First-principles data

formula, space group, system, functional, remark, result, observed
trigonal CaMn2As2, P-3m1, "P substitutional on As, 1 of 12 replaced", PBEsol+DMFT, -, maximum long-time d-shell magnetic moment in the paramagnetic phase 4.623 Bohr magnetons; highest instantaneous on-site magnetic moment of the d electrons 4.665 Bohr magnetons, -
tetragonal ScHf4N4 (001), I4/m, film thickness 6.7 Å, DFT-HSE06, -, WF 2.24 eV, -
tetragonal Ga2BAs3 (100), I-4m2, film thickness 9.4 Å, r2SCAN+D3(BJ), -, electron affinity χ 4.67 eV, -
tetragonal Mg8Ga, I4/mmm, -, DFT-r2SCAN, -, V/N 21.4 A^3/atom, -
orthorhombic AgCuIn2Bi2, F222, "neutral missing Ag atom, 36-atom supercell", DFT-PBEsol, -, N(E) within ~0.4 eV of EF 0.399 states/eV per atom, -
tetragonal IrGaO4, I4_1md, -, DFT-r2SCAN, -, lattice constant a 6.334 Å; cell parameter along the c axis 6.143 Å, -
trigonal Ti8Al2C3N3, P-3m1, "O substitutional on N (site 2 of 2), O doping level: 16.7%", mBEEF, -, N(E) within ~0.4 eV of EF 0.359 states/eV per atom, -
rhombohedral niobium(III) oxide (10-11), R-3, film thickness 12.5 Å, DFT-r2SCAN, -, surface formation energy 0.93 J m-2, -
tetragonal Sr4Sb2O (100), I4mm, film thickness 4.9 Å, DFT-r2SCAN, -, calculated E_gap 1.00 eV, -
tetragonal ZrIn2Ga, P4/mmm, "Ta substitutional on Zr, 1 of 8 replaced", AM05, -, N(E) within ~0.4 eV of EF 0.436 states/eV per atom, -
tetragonal Sr2TeH2 (100), I4/mmm, film thickness 6.2 Å, DFT-HSE06, "doubtful: the run may have ended in a false, metastable or unconverged electronic or spin state", calculated E_gap 1.07 eV, -
hexagonal Co3PtNi3 (0001), P6_3/m, film thickness 6.1 Å, DFT-r2SCAN, -, mean nearest-neighbour distance 2.459 Å; separation of the film's two opposite outermost atomic planes 4.293 Å; shortest interatomic distance 2.431 Å, -
tetragonal La4ZnCdAs8, I-42m, -, DFT-r2SCAN, -, density 6.405 g/cm^3; mean nearest-neighbour distance 2.780 Å; lattice constant a 5.678 Å; cell parameter along the c axis 21.44 Å; mean nearest-neighbour (NN) distance of zinc for a coordination number of 4 2.552 Å; mean nearest-neighbour (NN) distance of cadmium for a coordination number of 4 2.660 Å, -
Pd4AuCu, -, "thin film exposing the (110) face, thickness ~12 Å, Li replacing the outermost Au atoms", DFT-HSE06, -, N(E) within ~0.2 eV of EF 0.503 states/eV per atom, -
Ta2W3C5, Amm2, "neutral C vacancy (site 3 of 3), 30-atom cell", DFT-PBEsol, -, N(E) within ~0.4 eV of EF 0.435 states/eV per atom, -
YAgS2, C2, "(100) surface, 16.6 Å film", TASK, -, E_vac − E_VBM 6.20 eV, -
rhombohedral YAuO2, R-3m, "neutral Y self-interstitial, relative to the pure elements, supercell of 28 atoms", DFT-PBEsol, -, formation energy E_f -2.08 eV, -
trigonal Mg3ZnAl3Ge2, P31m, -, DFT-PBEsol, -, N(E) within ~0.4 eV of EF 0.300 states/eV per atom, -
B-tantalum pentoxide (001), -, film thickness 10.7 Å, DFT-HSE06, -, electron affinity χ 5.12 eV, Ta2O5 (phase not stated): electron affinity 3.3 eV
orthorhombic TaNb3Ru2, Amm2, -, vdW-DF3-opt2, -, formation enthalpy -0.21 eV/atom, -
rhombohedral BaNi3 (11-20), R-3m, film thickness 4.1 Å, PBEsol+DMFT, -, maximum long-time d-shell magnetic moment in the paramagnetic phase 0.783 Bohr magnetons; highest instantaneous on-site magnetic moment of the d electrons 1.028 Bohr magnetons; mass enhancement factor 4.826, -
cubic Nb8Mn3Fe5, Pm-3m, -, SCAN, -, magnetization M 0.38 Bohr magnetons per atom, -
orthorhombic PdCuGaO4, Imma, "neutral missing Pd atom, 28-atom supercell", DFT-PBEsol, -, total spin magnetic moment of the cell 4 Bohr magnetons; max. atomic spin moment ms 0.538 Bohr magnetons, -
Sc2TaNbGe2, -, "(001) film, about 15 Å thick, with Zr for the outermost Sc", DFT-r2SCAN, -, calculated E_gap 0.00 eV, -